Computed values

- In2TeSe [No. 10]: PBEsol+D3(BJ) (remark: doubtful: it includes the strain energy of another functional's geometry) E_mix (ref. InTe and InSe, both R-3m) 9.363 meV/atom